According to r²SCAN+D4, Li2Ba2SbBi (space group P-6m2) has a ΔHf of -1.09 eV per atom.

At the GGA-PBEsol level, AuZn2Al6 (space group P-62m) shows a D(E) averaged from about 0.2 eV below to about 0.2 eV above EF of 0.276 states/eV per atom.

According to optPBE-vdW, MgBeGe2As2P2 (space group C2) has a volume per atom of 21.7 Å³/atom.

At the r²SCAN level, HP3-SiS2 (under uniaxial strain of +1.5% in the [110] direction) shows a calculated smallest valence-to-conduction band gap at the same k-point of 3.749 eV.

At the r²SCAN level, Sn6SSe4Te (space group P3m1) (remark: doubtful: the gap is so narrow that the bands may be inverted) shows an electron effective mass m* of 0.14 mₑ.

At the r²SCAN level, Bi2SeS (space group R3m) shows a volume per atom of 26.3 Å³/atom.

At the TPSSh level, ScInN2 (space group P4/nmm) (biaxially strained by +0.75% in the (001) plane) shows a calculated smallest valence-to-conduction band gap at the same k-point of 1.364 eV.

According to GGA-PBEsol, Hg2Zn3S2Te3 (space group Imm2) (under uniaxial strain of -2% in the [100] direction) has an E_strain of 2.018 meV/atom and a uniaxial stress (tension positive) of -1.203 GPa.

At the PET-OMat-S (machine-learned potential) level, InGa3AlSb5 (space group R3m) shows a bulk modulus K of 41 GPa.

According to HSE06, ScInGa2N4 (space group P2/m) (ε = +3% along [001], all other strain components zero) has a calculated band gap of 1.76 eV.

According to r²SCAN, BaIrRhP2 (space group I-4m2) has a ΔHf of -1.05 eV per atom.

According to r²SCAN, V (space group P6/mmm) (remark: without LO-TO splitting) has a highest optical phonon frequency at Γ of 272 1/cm.

According to GAM, In3AlP3Sb (space group Cm) has a volume per atom of 27.2 Å³/atom.

Measurements on unstrained Cd (hcp, P63/mmc) find an electron–phonon coupling constant of 0.38. At the GGA-PBEsol level, hcp Cd (under uniaxial strain of -0.75% in the [11-20] direction) shows a lowest ω_opt(Γ) (< 0 if imaginary) of 40.36 1/cm, a total EPC strength λ of 0.457 and a mean free path le of conduction electrons at room temperature of 14.87 nm.

At the GGA-PBEsol level, GaNbO4 (space group I-4) shows a G_VRH of 16.63 GPa, an E_VRH of 45.18 GPa, an energy per atom referenced to the C2/m structure of 110.6 meV/atom, a Poisson's ratio (Voigt–Reuss–Hill average) of 0.359 and an aggregate compressional wave velocity VP of 5.480 km s⁻¹.

At the HSE06+BSE level, Zr2SiGeO8 (space group I-4m2) shows a binding energy Eb of the lowest-energy direct exciton of 0.840 eV, an optical gap (lowest bright exciton) of 5.897 eV and a refractive index n at 589 nm with electron-hole interaction of 2.073.